Within r²SCAN on r²SCAN+rVV10 geometries, a Fe atom (bonded to 10 C) of gaseous bis(cyclopentadienyl)iron (FeCp2) (in the isolated-molecule limit) is found to have a ground-state Bader charge of Fe of 0.80 e and a net Bader charge of the core-ionized iron atom, core-hole charge included of 0.74 e.
Within ωB97M(2)//PBE0-D3(BJ), the gas-phase reaction [BH2(OH)]2 → 2 BH2(OH) (remark: not checked against measurements) is found to have a dissociation enthalpy at 298 K of 28.1 kJ mol⁻¹.
Within rev-vdW-DF2, CH3OH* on Al-terminated RuAl(100) is found to have a d_min(O–Al), adsorbate O to surface Al of 2.03 angstrom, an intra-adsorbate C–H bond length of 1.10 angstrom, an intra-adsorbate C–O bond length of 1.45 angstrom and an intra-adsorbate O–H bond length of 0.99 angstrom.
MeOH adsorbed on Co(0001), with a full layer of H in fcc hollows (coverage 1.19 per nm², intact) was studied in r²SCAN+rVV10, where its d_min(O_ads···Co_surf), nonbonded equals 3.13 angstrom, its largest C-O bond length change, adsorbed minus free molecule equals 0.002 angstrom, its largest O-H bond length change, adsorbed minus free molecule equals 0.002 angstrom and its largest C-H bond length change, adsorbed minus free molecule equals 0.001 angstrom.